{"compound": "interstitial H in amorphous In-Zn oxide (In:Zn = 1:2)", "method": "DD-PBE0", "remark": "a learned potential made the glass; not checked against measurements; only 5 of 28 sites gave a value; in r2SCAN it would probably ionise first at some sites; a larger cell would probably lower r2SCAN's barrier at most sites", "σ of the lowest single-hop energy barrier over sites, metal-bound H → hydroxyl, charge -1 [eV]": 0.14}
{"compound": "gas-phase reaction Co(iPr-fmd)2 → Co(iPr-fmd) + iPr-fmd", "system": "iPr-fmd: N,N'-diisopropylformamidinato", "method": "PBE0-D3(BJ)", "r(Co-N), leaving ligand, reactant geometry [Å]": 2.025, "total Wiberg-Mayer bond order to the dissociating ligand": 0.68, "q_Bader(LG), reactant (LG = leaving group) [e]": -0.62, "unrelaxed electronic dissociation energy [kJ/mol]": 431}
{"compound": "amorphous hydrogenated silicon carbonitride (a-SiCN:H) containing 39 at.% hydrogen (Si36N22C28H54 model)", "system": "reaction Si-H + NH3 → Si-NH2 + H2 of one molecule with one Si-H bond, one site selected as typical, initial bond length 1.49 Å, attacked Si linked to 1 H and 3 C, leaving-group H to 1 Si", "method": "r²SCAN+rVV10", "remark": "not checked against measurements; the glass is a bond-switching model", "initial-state energy (molecule next to the bond) referenced to the free gas and the bare glass [eV]": -0.10}
{"compound": "clean (110) surface of RuAl", "system": "Cl atom (bonded to Al and 2 Ru of the surface) of reacted WOCl4 (split into Cl3OW (on Al and Ru) and Cl (on Al and Ru)), θ = 1.00 nm⁻²", "method": "r²SCAN on r²SCAN+rVV10 geometries", "remark": "other products may be lower", "Bader charge on Cl in the ground state [e]": -0.62, "Q_Bader of Cl (final state, incl. core-hole charge) [e]": -0.10, "adsorbate Bader electron gain in the core-hole state (overstates charge transfer)": 0.58}
{"compound": "Ag at the coincidence interface of Cu(111) with Ru(0001)", "system": "one solute atom per 0.72 nm², matched at 13:12 surface cells, rotated by 16.1°, Ru strained by -2.7% and -2.7%", "method": "DFT (r2SCAN)", "remark": "this method missed its lab check; an idealized interface, with no sites tried inside the Ru; the conductor would break within itself first", "Rice-Wang change in work of separation per solute atom, solute on the Ru fracture surface (negative if embrittling) [eV]": -0.27, "ΔW_sep (solute on the Ru fracture surface) [J/m2]": -0.06}
{"compound": "initially unmodified, bare monoclinic HfO2(-111) in which 3.1 O per square nanometre have each given way to 2 Cl", "system": "removal of one surface atom as HfCl4(g), surface area of 1.31 nm² per cell", "method": "RPBE//r²SCAN+rVV10", "remark": "not checked against measurements; an upper bound", "E_rem, lowest value among the sites found, any ligands sourced from the surface [eV]": 1.78}
{"compound": "the gas-phase dissociation SbMe2(NCO)⁺ → SbMe2 + NCO⁺", "method": "ωB97M-V//ωB97X-D3(BJ)", "remark": "not checked against measurements", "reaction energy for dissociation at 0 K [eV]": 6.60}
{"compound": "Hf2Si2O5N2 (amorphous)", "system": "reaction Hf-O + H2O → Hf-OH + H-O of one molecule with one Hf-O bond, for one 2.21 Å Hf–O bond chosen for its low-energy transition state, attacked Hf coordinated by 6 O, leaving O by 3 Hf, Hf–O–Hf angles 99° and 137° to that bond", "method": "transition-state theory on r²SCAN+rVV10", "remark": "not checked against measurements; a learned potential made the glass; other bonds change too; the search is unsure in glasses with a metal; the attacked bond doesn't fully break; no tunnelling or back reaction", "log10 of the first-order rate constant in s⁻¹ at 400 °C for a molecule adjacent to the bond": 7.9, "base-10 logarithm of the per-bond reaction rate in s⁻¹ under equilibrium with the gas phase (p = 1 bar, T = 400 °C)": 7.9, "log10 of the first-order rate constant in s⁻¹ at 900 °C for a molecule adjacent to the bond": 10.2, "base-10 logarithm of the per-bond reaction rate in s⁻¹ under equilibrium with the gas phase (p = 1 bar, T = 900 °C)": 9.4}
{"compound": "aqueous cleavage of the Si-Ge bond of Si(OSiH3)2(GeH3)-GeH3 (a cluster model of SiGe under its native oxide) by F⁻", "system": "3 additional explicit water molecules, 1 M etchant, associative pathway, not the lowest path found", "method": "LC-ωPBE-D3(BJ)/SMD//B3LYP-D4", "remark": "this method missed its lab check; ωB97M-V's barriers for Ge and SiGe are far above those from measured etch rates", "Δ‡G at 25 °C (greatest increase from the reactants or any preceding local minimum) [kJ/mol]": 68.3}
{"compound": "a-Ga2O3", "system": "O atom (bonded to 3 Ga at 1.85 to 1.98 Å) (the higher in coupling of 2 such), defect-free, melt-quenched sample 4", "method": "LAK on r²SCAN geometries", "remark": "such values missed their lab check; a learned potential made the glass", "¹⁷O QCC (C_Q) [MHz]": 6.41}
{"compound": "the aqueous conversion of [RuF2(OH)4]²⁻ (octahedral, triplet) to [RuF2(OH)4]²⁻ (octahedral, singlet)", "method": "r²SCAN-D4/SMD//B3LYP-D4 with no outer waters", "remark": "not checked against measurements", "standard free energy change ΔG° at 25 °C [kJ/mol]": 77.4}
{"compound": "(2,4-dimethylpentadienyl)(ethylcyclopentadienyl)ruthenium adsorbed on bare Co(0001)", "system": "coverage 0.68 per nm², reacted: split into RuC14H19 (on Co) and H (on Co), 1 Ru-C and 1 C-H bonds opened", "method": "vdW-DF2", "remark": "the same calculation in r2SCAN+rVV10 missed its lab check; other products may be lower", "energy change on reactive adsorption of the gas-phase molecule (negative if exothermic) [eV]": -0.14}
{"compound": "the gas-phase reaction Hf(NHtBu)4 → Hf(NH2)(NHtBu)3 + Me2C=CH2", "method": "ωB97M(2)//PBE0-D3(BJ)", "remark": "not checked against measurements", "reaction enthalpy at 298 K [kJ/mol]": 71.8}
{"compound": "gas-phase NiFCl fragmenting into NiCl and atomic fluorine", "method": "r²SCAN-D4//ωB97X-D3(BJ)", "remark": "not checked against measurements", "bond dissociation energy (BDE) at 0 K [eV]": 5.11}
{"compound": "HF adsorbed on fluorinated hexagonal La2O3(0001), with 15.0 F per nm²", "system": "molecular adsorption, coverage 0.83 nm⁻²", "method": "ωB97M-V//r²SCAN+rVV10", "remark": "not checked against measurements; one of several forms of this termination; the surface is metastable, as it has a lower form", "adsorption energy, negative when adsorption is favourable [eV]": -0.59}
{"compound": "H loss from adsorbed SiH4 to give SiH3* and H* on the Ni/Si termination of NiSi(111) in the presence of preadsorbed Si (2.6 atoms nm⁻²)", "system": "in-plane cell area 1.16 nm²", "method": "RPBE//rev-vdW-DF2", "remark": "the clean surface's value is doubtful; it binds differently on the clean surface", "change in apparent activation energy relative to the clean surface, both measured from the gas phase [eV]": 0.25}
{"compound": "splitting of surface-bound Mo(NH2)(OH) into surface-bound MoO(NH2) and one hydrogen adatom on the (001) face of beta-Mo2N terminated by molybdenum and nitrogen", "method": "optB88-vdW//rev-vdW-DF2", "remark": "the same calculation in rev-vdW-DF2 missed its lab check; the program warned about an electronic state", "energy barrier for the surface reaction from the adsorbed initial state [eV]": 0.88}
{"compound": "C (carbon)", "space_group": "Fd-3m, cubic", "system": "Br on a lattice site (BrC), defect charge of +1", "method": "hybrid DFT (HSE06)", "remark": "from a small supercell, whose images affect the defect strongly; the force constants are rough", "Br–C stretching force constant for the 3 nearest C neighbors [eV/Å²]": 14.1, "spring constant along the line from bromine to the 4th closest carbon atom [eV/Å²]": 6.7}
{"compound": "the gas-phase dissociative electron attachment e⁻ + C2H3F → C2H3⁻ + F", "system": "parent molecule: fluoroethylene", "method": "ωB97M-V//ωB97X-D3(BJ)", "remark": "not checked against measurements", "thermodynamic threshold energy at 0 K [eV]": 4.66}
{"compound": "amorphous phase of In-Ga-Zn-O with 2:1:2 cation stoichiometry", "system": "O atom (bonded to 1 In and 2 Zn; 3.08 Å from the defect) at an O vacancy (charge 0; the missing O was bonded to 3 In; nearest metals In at 1.8 Å, In at 1.9 Å, In at 2.5 Å, In at 3.2 Å and Zn at 3.5 Å)", "method": "LAK on r²SCAN geometries", "remark": "such values missed their lab check; a learned potential made the glass", "¹⁷O QCC (C_Q) [MHz]": 4.36}
{"compound": "amorphous phase of In-Ga-Zn-O with 2:1:1 cation stoichiometry", "system": "O atom (neighbours Ga at 1.84 Å (which has 4 O), In at 2.15 Å (5 O), In at 2.16 Å (6 O); 3.11 Å from the defect) at an O vacancy holding one H (charge -1; as H on metal; the missing O was bonded to 2 In and 1 Ga; nearest metals Ga at 1.5 Å, In at 1.7 Å, In at 2.3 Å, Ga at 3.8 Å and In at 3.9 Å)", "method": "HSE06 on r²SCAN geometries", "remark": "such values missed their lab check; a learned potential made the glass; metals trap two of the electrons, and in HSE06 such forms are almost never as stable as charge +1", "¹⁷O QCC (C_Q) [MHz]": -4.13, "η (EFG)": 0.80}
{"compound": "tricarbonyl(2,3-dimethylbutadiene)ruthenium adsorbed on Si(100)-(2×1), with one Cl on each dimer atom", "system": "molecular adsorption, coverage 0.85 nm⁻²", "method": "r²SCAN+rVV10", "remark": "not checked against measurements", "adsorption energy, negative when adsorption is favourable [eV]": -0.53}
{"compound": "Ru (0001), bare", "system": "reaction [C6H6N]* + Ru(dmbd)(CO)3 → [C6H6N]Ru(dmbd)(CO)2* + CO (Ru(dmbd)(CO)3 = tricarbonyl(2,3-dimethylbutadiene)ruthenium) at a full inhibitor layer of aniline (bound by aniline → C6H6N* + ½ H2; 1.9 per nm²), 1.57 nm² surface unit cell, gas-phase pressure of 10 Pa", "method": "transition-state theory on optB88-vdW//r²SCAN+rVV10", "remark": "not checked against measurements; from a constrained structure, not a true saddle; the product can fall back, so it assumes a further step that takes 1 s; with estimated vibrations", "log10 of the net rate per site in s⁻¹ at 150 °C, ignoring competing reactions": 0.0, "log10 of the net rate per site in s⁻¹ at 250 °C, ignoring competing reactions": -0.6, "log10 of the net rate per site in s⁻¹ at 350 °C, ignoring competing reactions": -1.7}
{"compound": "bare (111)-oriented iridium surface", "system": "O atom (in CO; bonded to C) of reacted COS (split into CO (on Ir) and S (on Ir)), θ = 0.98 nm⁻²", "method": "r²SCAN ΔSCF on r²SCAN+rVV10 geometries", "remark": "not checked against measurements; other products may be lower", "ΔBE(O 1s) vs. O bonded to C in COS(g) (adsorbate-free surface work function Φ added) [eV]": -2.74, "O 1s initial-state shift vs. C-bound O in COS(g), adsorbate-free surface work function added [eV]": 0.33, "final-state term of ΔBE(O 1s) vs. O bonded to C in gas-phase COS, after adding the work function Φ of the adsorbate-free surface [eV]": -3.07}